Simulation summary

ruthenium [#194], ordered Cd-for-Ru substitution (1 per 16 Ru sites), neutral Ru15Cd cell of symmetry P-6m2, in tension along [0001], other stresses relaxed by PBEsol (remark: not checked against measurements; earlier instabilities weren't tested; the pure host has one before its peak) => ideal tensile strength (ITS, first local maximum in true stress) 32.9 GPa, engineering strain corresponding to the ideal tensile strength 15 %, Δσ$_{ideal}$/σ$_{ideal}$(pure host) -30.9 %
hexagonal cadmium sulphide [#186], wurtzite structure, in tension along [10-10], other stresses relaxed by RPBE (remark: the same calculation in r2SCAN missed its lab check) => ideal tensile strength (ITS, first local maximum in true stress) 6.41 GPa
Σ3 (111)[1-10] symmetric tilt grain boundary in fluorite CoSi2, pulled along its normal at 0 K with the lateral lattice held, 30-site bicrystal 3.8 Å across at its narrowest with boundaries 15 Å apart, 450 eV cutoff by PBEsol (remark: not checked against measurements; a lower structure of the boundary may exist; the cell has a further fault beside this boundary; usually a few % past an instability) => theoretical tensile strength from the maximum of the normal stress–strain curve 29.1 GPa
germanium [#227], ordered Si-for-Ge substitution (1 per 16 Ge sites), neutral Ge15Si cell of symmetry R3m, in tension along [111], other stresses relaxed by HSE06 on r2SCAN geometries (remark: not checked against measurements; a rough estimate, from a coarse k-mesh; earlier instabilities weren't tested) => ideal tensile strength (ITS) estimate at the critical strain from r2SCAN 15.4 GPa
cubic zirconium carbide [#225], in tension along [110], other stresses relaxed by RPBE (remark: the same calculation in r2SCAN missed its lab check; in r2SCAN an instability sets in before the peak) => ideal tensile strength (ITS, first local maximum in true stress) 48.4 GPa
trigonal silicon nitride [#159], α-Si3N4-type structure, in tension along [0001], other stresses relaxed by HSE06 on r2SCAN geometries (remark: the same calculation in r2SCAN missed its lab check) => ideal tensile strength (ITS) estimate at the critical strain from r2SCAN 63.4 GPa
cubic CuPd [#221], in tension along [111], other stresses relaxed by RPBE (remark: the same calculation in r2SCAN missed its lab check; in r2SCAN an instability sets in before the peak) => ideal tensile strength (ITS, first local maximum in true stress) 14.4 GPa
titanium nitride [#225], ordered Mo-for-Ti substitution (1 per 8 Ti sites), neutral Ti7MoN8 cell of symmetry Fm-3m, in tension along [100], other stresses relaxed by RPBE (remark: not checked against measurements; earlier instabilities weren't tested; the pure host has one before its peak) => ideal tensile strength (ITS, first local maximum in true stress) 28.2 GPa, engineering strain corresponding to the ideal tensile strength 12.5 %